{"compound": "Ti6GaSn2", "space_group": "P-62m, No. 189", "method": "DFT (r2SCAN)", "density ρ [g/cm3]": 6.02}
{"compound": "Ba2MgPt4Sn3", "space_group": "P-4m2, No. 115", "method": "DFT (r2SCAN)", "density ρ [g/cm3]": 9.94}
{"compound": "SrPtF5", "space_group": "C2/c, No. 15", "method": "DFT (r2SCAN)", "density ρ [g/cm3]": 5.16}
{"compound": "Ti3Nb2In3", "space_group": "Immm, No. 71", "method": "DFT (r2SCAN)", "density ρ [g/cm3]": 7.37}
{"compound": "BaPuO3 (barium plutonate)", "space_group": "Pnma, No. 62", "method": "DFT (r2SCAN)", "density ρ [g/cm3]": 8.47, "experimental value": "BaPuO3 (cubic, Pm-3m): density = 8.52 g/cm³"}
{"compound": "C4H6B12Cs2I12N2", "space_group": "C2/m, No. 12", "method": "r²SCAN+rVV10", "density ρ [g/cm3]": 3.76}
{"compound": "Zr4PtAu3", "space_group": "Cm", "method": "DFT (r2SCAN)", "density ρ [g/cm3]": 11.9}
{"compound": "MgPdAgAu", "space_group": "F-43m, No. 216", "method": "DFT (r2SCAN)", "remark": "elastically unstable", "density ρ [g/cm3]": 10.9}